Simulation summary

Li₄Cl₃F (Pm3̄m, #221); PBEsol (remark: doubtful: the cell and its end members may not have kept one structure); excess enthalpy over a mechanical mixture of Fm3̄m LiF and Fm3̄m LiCl: 110.6 meV per atom
Li₂ClF (P4/mmm, #123); LDA; excess enthalpy over a mechanical mixture of Fm3̄m LiF and Fm3̄m LiCl: 203.0 meV per atom